Simulation summary

Crystal & System & Functional & Remark & Result \\
\hline
Ge(001) with an overlayer of Al$_{2}$O$_{3}$ & O vacancy (charge 0; 3.5 Å into the amorphous Al2O3 from the interface; nearest its centre are Al at 1.5 Å, Al at 1.7 Å and Al at 2.3 Å) in a stack & PBEsol on HSE06 geometries & atoms' shifts narrowly missed their lab check; one small model of the interface & initial-state Al 2p binding energy shift due to the defect, for a single atom 1.5 Å from the defect centre 0.00 eV; initial-state Al 2p binding energy shift due to the defect, for a single atom 1.7 Å from the defect centre 0.33 eV; initial-state Al 2p binding energy shift due to the defect, for a single atom 2.3 Å from the defect centre -0.14 eV; initial-state ΔBE(O 1s) due to the defect (single atom, lower ΔBE of 2 site types 2.5 Å from defect center) 0.38 eV; defect-induced O 1s BE shift without final-state effects (one atom 2.5 Å from the defect center, higher signed value of the 2 site types there) 0.57 eV; initial-state O 1s binding energy shift due to the defect, for a single atom 2.6 Å from the defect centre 0.16 eV \\
Al2O3 on Al0.25Ga0.75N(0001) & N vacancy with added F (charge 0; 0.6 Å into the Al0.25Ga0.75N from the interface at the Ga face (0001) of Al0.25Ga0.75N; nearest its centre are F at 0.0 Å, Al at 1.8 Å and Ga at 1.9 Å) in a stack & PBEsol on HSE06 geometries & atoms' shifts narrowly missed their lab check; one small model of the interface; the glass has partly ordered & initial-state Al 2p binding energy shift due to the defect, for a single atom 3.2 Å from the defect centre -0.07 eV; initial-state N 1s binding energy shift due to the defect, for a single atom 3.3 Å from the defect centre 0.24 eV; initial-state N 1s binding energy shift due to the defect, for a single atom 3.5 Å from the defect centre 0.33 eV; initial-state Al 2p binding energy shift due to the defect, for a single atom 3.5 Å from the defect centre -0.09 eV \\
fully strained Al$_{0.25}$Ga$_{0.75}$As on (001) GaAs & interstitial H (charge -1; 4.8 Å into the Al0.25Ga0.75As from the interface; nearest its centre are H at 0.0 Å, Al at 1.7 Å and Ga at 2.5 Å) in a stack & PBEsol on HSE06 geometries & atoms' shifts narrowly missed their lab check; one small model of the interface; the alloy is an ordered stand-in & initial-state Al 2p binding energy shift due to the defect, for a single atom 1.7 Å from the defect centre -0.71 eV; initial-state contribution to the defect-induced Ga 2p binding-energy shift ΔE$_{B}$, averaged over 3 atoms at a distance of 2.5 Å from the defect center -0.35 eV; initial-state contribution to the defect-induced As 3d binding-energy shift ΔE$_{B}$, averaged over 3 atoms at a distance of 2.8 Å from the defect center -0.38 eV; initial-state contribution to the defect-induced As 3d binding-energy shift ΔE$_{B}$, averaged over 2 atoms at a distance of 2.9 Å from the defect center -0.22 eV; initial-state As 3d binding energy shift due to the defect, for a single atom 3.0 Å from the defect centre -0.22 eV; initial-state As 3d binding energy shift due to the defect, for a single atom 4.5 Å from the defect centre -0.36 eV \\
Si$_{3}$N$_{4}$ on the polar planes of Al$_{0.25}$Ga$_{0.75}$N & N dangling bond (backed by two Si and one Al) (charge 0; spin moment 1 μB; 1.1 Å into the amorphous Si3N4 from the interface at the metal face (0001) of Al0.25Ga0.75N; nearest its centre are N at 0.0 Å, Si at 1.7 Å and Si at 1.8 Å) in a stack & PBEsol on HSE06 geometries & atoms' shifts narrowly missed their lab check; one small model of the interface; the carrier is trapped on other atoms nearby & initial-state Al 2p binding energy shift due to the defect, for a single atom 3.2 Å from the defect centre -0.04 eV; initial-state Si 2p binding energy shift due to the defect, for a single atom 3.3 Å from the defect centre -0.09 eV; initial-state N 1s binding energy shift due to the defect, for a single atom 3.5 Å from the defect centre -0.10 eV; initial-state Ga 2p binding energy shift due to the defect, for a single atom 3.6 Å from the defect centre -0.05 eV \\